Calculated properties

Task: estimate the r²SCAN+rVV10 result for Cu5WSi4 (P4/mmm).
Answer: heat of formation 0.34 eV atom⁻¹

Q: What does sX-LDA give for Br5Cs2HfI (I4mm) ((110) in-plane biaxial strain of +2%)?
A: The calculated minimum direct band gap is 3.344 eV.

Q: What does PET-MAD-S 1.6 (machine-learned potential) give for AlCV2 MAX phase (P6_3/mmc) (under biaxial strain of -2.4% in the (11-20) plane, other dimensions fixed)?
A: The strain energy E_s is 18.32 meV per atom and the mean biaxial stress (tension positive) is -10.91 GPa.

Q: What does optB88-vdW give for GePt4Si2SnSr2 (P-4m2) (pressurized to 8 GPa)?
A: The DOS near E_F (about ±0.2 eV) is 0.403 states/eV per atom.

Q: What does PBEsol+U give for CaF5Ga (Immm)?
A: The calculated E_g is 5.78 eV.

Q: What does GGA-PBEsol give for PbS2Zn (I-42d)?
A: The heat of formation is -0.53 eV atom⁻¹.

Q: What does DFT-LDA give for MnAg5 (Cmmm)?
A: The magnetization M is 0.69 μB/atom.

Task: estimate the GGA-PBEsol result for Co2Ni3Pt3Al4 (Pm) (at 10 GPa).
Answer: magnetization M 0.13 μB/atom